crystal; case; theory; remark; H passivation (binding) energy vs. interstitial H at 5.7 Å depth in amorphous Si3N4, EF − EV = Eg/2 in Al0.25Ga0.75N, positive if bound [eV]
dangling bond on a Si atom bonded to three N, with H added, near the interface of Si3N4 on the polar orientations of Al0.25Ga0.75N; 1.0 Å into amorphous Si3N4 from interface 2 (N face, (000-1), of Al0.25Ga0.75N); HSE06; "one site in one model; a lower structure may be missing; not checked against measurements"; -0.16